{"compound": "C14H10CuN2O11Sr", "space_group": "P-1", "method": "r²SCAN+rVV10", "distance between the nearest strontium and oxygen atoms [Å]": 2.48}